Computed values

1. Cu-Sn compound Cu3Sn (#139), (100) surface, 5.7 Å thick layer: r²SCAN mean distance to the nearest neighbour 2.594 Å, distance between the film's outermost nuclei 4.420 Å, shortest distance between two atoms 2.554 Å
2. thallium tantalum selenide (TlTaSe3) (#62), (010) surface, 7.2 Å thick layer: HSE calculated smallest direct gap 2.385 eV
3. Mo2S2SeTe (Pm), sheet, 1 layer: HSE06+D3(BJ) (remark: doubtful) ionization energy 5.45 eV
4. Sr-Cu-Ga compound Sr2CuGa (#160), (11-20) surface, 8.7 Å thick layer: HSE calculated band gap 0.00 eV